We ran PBE+D3(BJ) on Al substituting for Ge in β-Ge3N4 [P63/m] (1 in 12) (remark: doubtful: it includes the strain energy of another functional's geometry) and found that its substitution energy is -1.5 eV.
When a (0001)-oriented slab of Al2O3 (about 9 Å thick, with gallium in place of the outermost aluminum) is calculated with AM05, the theoretical band gap is 4.1 eV.